interstitial hydrogen near the interfaces of Si₃N₄ with the two polar faces of Al₀.₂₅Ga₀.₇₅N, in amorphous Si₃N₄, 0.1 Å from interface 2 with N-face Al₀.₂₅Ga₀.₇₅N(0001̄), bonded to 1 N in charge state +1 and to 1 Si in charge state -1 by DFT-HSE06 (remark: one site in one model; this method missed its lab check) -> transition level above valence band of Al0.25Ga0.75N (+1/-1) 3.18 eV, transition level below conduction band of Al0.25Ga0.75N (+1/-1) 0.54 eV, transition level above valence band of amorphous Si3N4 (+1/-1) 2.68 eV, transition level below conduction band of amorphous Si3N4 (+1/-1) 1.76 eV